With PBEsol+DMFT, we obtain for Ge substituting for Si (next to 8 Fe and 2 Si) in Fe5Si3 (space group I4/mcm) (1 in 12) a largest screened d-shell local moment in the paramagnetic phase of 0.979 μB and an instantaneous d-shell moment (maximum over sites) of 1.930 μB. Calculations on a two-dimensional structure of Ti-Bi compound TiBi (space group P4/nmm, No. 129) (layer count 2) with PBEsol+DMFT yield a largest screened d-shell local moment in the paramagnetic phase of 0.177 μB, an instantaneous d-shell moment (maximum over sites) of 1.669 μB and an effective mass enhancement of 1.179.